First-principles data

Pca2_1 HfO$_2$ (110) slab in vacuum (8 cation layers), polar axis c, with 2 H2O taken up on each face per 36 Å² cell by r²SCAN+rVV10 (remark: this method missed its lab check) → surface energy (mean of both faces, relative to the crystal and free H2O at 0 K) 0.22 J/m², energy change from the bare film (per H2O taken up, negative if favorable) -2.115 eV
a free-standing (010) film of 6 cation layers cut from antipolar orthorhombic (Pbca) ZrO2, indexed on a 10.1 × 5.3 × 5.1 Å cell, with 5 H2O taken up on each face per 51 Å² cell by r²SCAN+rVV10 (remark: this method missed its lab check) → surface energy (mean of both faces, relative to the crystal and free H2O at 0 K) -0.27 J/m², energy change from the bare film (per H2O taken up, negative if favorable) -1.437 eV
Pca2_1 Hf$_{0.5}$Zr$_{0.5}$O$_2$ (011) slab in vacuum (8 cation layers), polar axis c, Hf and Zr in alternate planes, at -3% biaxial strain, with 1 × (OH⁻ added on the positive face and H⁺ added on the negative face) per 35 Å² cell by r²SCAN on r²SCAN+rVV10 geometries (remark: not checked against measurements) → surface energy (mean of both faces, relative to the equally strained crystal and free H2O at 0 K) 1.13 J/m², energy relative to the bulk monoclinic (P21/c) phase without strain and free H2O at 0 K 452.9 meV per cation, energy of the equally strained crystal that it was cut from relative to the bulk monoclinic (P21/c) phase without strain 141.7 meV per cation